First-principles data

Q: What does r2SCAN meta-GGA give for YMg3Rh (P21/m)?
A: The G is 21 GPa and the E-modulus is 56 GPa.

Q: What does r2SCAN+rVV10 give for CuAu-type GaInP2?
A: The G is 43 GPa and the E-modulus is 110 GPa.

Q: What does r2SCAN+rVV10 give for AlBa3Sb3 (Cmce)?
A: The G is 18 GPa and the E-modulus is 45 GPa.

Task: estimate the r2SCAN meta-GGA result for GaCr4 (R-3m).
Answer: G 110 GPa and E-modulus 247 GPa

Q: What does r2SCAN+U give for TiPb2O6 (P42/mnm)?
A: The G is 71 GPa and the E-modulus is 188 GPa.

Task: estimate the r2SCAN meta-GGA result for Zr6S (F222).
Answer: G 40 GPa and E-modulus 107 GPa

Q: What does r2SCAN meta-GGA give for BeAl2GeN4 (I-42m)?
A: The G is 137 GPa and the E-modulus is 337 GPa.

Task: estimate the r2SCAN meta-GGA result for Sc2IrAl (Fm-3m).
Answer: G 58 GPa and E-modulus 151 GPa

Task: estimate the DFT (PBEsol) result for LaScPd2SnTe (P-4m2).
Answer: G 31 GPa and E-modulus 83 GPa

Q: What does r2SCAN meta-GGA give for HgSrBaGe (F-43m)?
A: The G is 22 GPa and the E-modulus is 55 GPa.

Q: What does r2SCAN+D4 give for HfGa4Se6 (R-3m)?
A: The G is 18 GPa and the E-modulus is 45 GPa.

Task: estimate the r2SCAN+rVV10 result for LiGeTaO5 (P21/c).
Answer: G 50 GPa and E-modulus 129 GPa

Q: What does r2SCAN meta-GGA give for Ti2Ac2O7 (Imma)?
A: The G is 87 GPa and the E-modulus is 224 GPa.

Task: estimate the r2SCAN meta-GGA result for Th2PbO2 (I4/mmm).
Answer: G 44 GPa and E-modulus 116 GPa

Q: What does r2SCAN+rVV10 give for Li2CaO4 (C2/m)?
A: The G is 38 GPa and the E-modulus is 101 GPa.

Task: estimate the r2SCAN meta-GGA result for platinum(II) iodide (Im-3m).
Answer: G 8 GPa and E-modulus 21 GPa